crystal; space group; functional; result
SrMgPd; Pnma, no. 62; r2SCAN; ρ × λ (worst axis) 25.1 ×10⁻¹⁶ Ω m²
MoFeNi₂; I4/mmm, no. 139; r2SCAN; "Bader volume averaged over Mo sites 13.6 Å3; Bader volume averaged over Fe sites 10.8 Å3; Bader volume averaged over Ni sites 11.7 Å3"
La₅Zn₂N₂; Ima2, no. 46; r²SCAN+rVV10; "number of electrons in occupied 5d states per La atom 2.0; occupied La 5d band center relative to the Fermi level -1.70 eV; number of electrons in occupied 4f states per La atom 0.2; occupied La 4f band center relative to the Fermi level -1.88 eV; number of electrons in occupied 3d states per Zn atom 9.9; occupied Zn 3d band center relative to the Fermi level -7.08 eV"
MnCo₂InN; P4/mmm, no. 123; r2SCAN; "first-neighbor distance r(Co–N) 1.94 Å; first-neighbor distance r(Mn–N) 1.95 Å; first-neighbor distance r(Mn–In) 2.75 Å"